First-principles data

According to GGA-PBEsol, ordered Sr₀.₅Ba₀.₅F₂ (space group P4/mmm) has a calculated maximum gap around the Fermi energy of 6.470 eV and a calculated HOMO-LUMO energy gap ΔE_HL of 6.470 eV.
At the GGA-PBEsol level, a sheet of HfTeSe (remark: doubtful: it includes the strain energy of another functional's geometry) shows an alloy formation energy referenced to the corresponding HfSe₂ and HfTe₂ sheets of 7.636 meV atom⁻¹.
According to SCAN, Sc₃AlGa₂N₆ (space group C2/m) (remark: doubtful: it includes the strain energy of another functional's geometry) has a ΔH_f of -1.35 eV/atom.
At the GGA-PBE level, MoCrO₅S (space group Pm) shows a calculated VBM–CBM gap of 1.13 eV.